monoclinic Al$_6$TiW in C2/m, neutral aluminum vacancy (next to 8 Al, 3 Ti and 1 W), 24-atom cell by AM05 → density of states within about 0.4 eV of the Fermi level 0.405 states/eV per atom
trigonal ordered Mo$_{0.5}$W$_{0.5}$N in P3m1 by r²SCAN → density of states within about 0.4 eV of the Fermi level 0.361 states/eV per atom
hexagonal vanadium(IV) sulfide in P6$_3$/mmc, neutral sulfur vacancy, 24-atom cell by PBE+D3(BJ) → density of states within about 0.4 eV of the Fermi level 0.484 states/eV per atom, spin polarisation near the Fermi level -10.33 %, net spin moment of the cell 3.234 μB, largest spin moment on one atom 0.731 μB
trigonal BCNb$_4$P$_2$ in P$\bar{3}$m1 by GGA-PBE → density of states within about 0.4 eV of the Fermi level 0.268 states/eV per atom
orthorhombic Cu$_2$Ni in Immm, neutral copper vacancy, 27-atom cell by r²SCAN → density of states within about 0.4 eV of the Fermi level 0.850 states/eV per atom
A15 GaNb$_3$, substitutional aluminum on the gallium site, 25% Al by LDA (VWN) → density of states within about 0.4 eV of the Fermi level 1.284 states/eV per atom
tetragonal BiLa$_2$O$_2$ in I4/mmm, substitutional barium on the lanthanum site, 1 in 10 by vdW-DF (remark: doubtful) → density of states within about 0.4 eV of the Fermi level 0.174 states/eV per atom
monoclinic ordered Sn$_{0.5}$Ge$_{0.5}$ in Pm, substitutional phosphorus on the germanium site (next to 2 Ge and 2 Sn), 25% P by r2SCAN+rVV10 → density of states within about 0.4 eV of the Fermi level 0.174 states/eV per atom